Computed values

## a-Ga-Zn-O (cation ratio Ga:Zn = 1:5), O atom (bonded to 1 Ga and 3 Zn; 3.15 Å from the defect) at interstitial H (charge +1; as a hydroxyl; nearest metals Zn at 2.4 Å, Zn at 2.5 Å, Zn at 2.5 Å, Zn at 2.6 Å and Zn at 2.8 Å)
HSE06 on r2SCAN geometries results
remark: such values missed their lab check; a learned potential made the glass; includes a lasting rearrangement of the glass
quadrupole coupling C_Q of ¹⁷O: 3.87 MHz

## a-Ga-Zn-O (cation ratio Ga:Zn = 1:2), O atom (bonded to 1 Ga and 2 Zn at 1.77 to 1.96 Å), pristine structure from quench run 5
r²SCAN results
remark: such values missed their lab check; a learned potential made the glass; the sign means little, as η is near 1
quadrupole coupling C_Q of ¹⁷O: -4.89 MHz
field-gradient asymmetry η: 0.91